Simulation summary

formula & symmetry & system & theory & remark & result \\
\hline
ordered Nb2Mo0.5W0.5CN2 & Cm, no. 8 & - & DFT-PBEsol & - & longitudinal wave velocity of the polycrystalline aggregate 8.221 km s⁻¹; polycrystalline shear wave velocity 4.867 km s⁻¹; ΘD (elastic) 731.2 K \\
HfSnO4 & Cmmm, no. 65 & external pressure of 9 GPa & N12-SX & - & computed smallest direct gap 4.694 eV \\
YScAu & I4mm, no. 107 & - & SevenNet-l3i5 (machine-learned potential) & - & volume per atom 24.2 Å3/atom \\
HfTiNbAu & P4mm, no. 99 & - & PET-OMat-S (machine-learned potential) & - & elastic tensor component C44 63.61 GPa; Voigt-Reuss-Hill Poisson ratio ν_VRH 0.355; longitudinal wave velocity of the polycrystalline aggregate 4.080 km s⁻¹; polycrystalline shear wave velocity 1.937 km s⁻¹; ΘD (elastic) 245.1 K \\
KAlS2 & I-42d, no. 122 & - & r2SCAN+rVV10 & - & volume per atom 24.5 Å3/atom \\
NbWSe2Te2 & P3m1, no. 156 & - & rVV10 & - & bulk elastic modulus 43 GPa \\
ordered Ge0.5Sn0.5S & Amm2, no. 38 & - & r2SCAN+rVV10 & - & orientationally averaged effective hole mass (harmonic average) 0.167 m_e \\
Y2PtZn & P4/mmm, no. 123 & - & DFT-r2SCAN & without LO-TO splitting & highest Γ-point phonon frequency 186 cm^-1 \\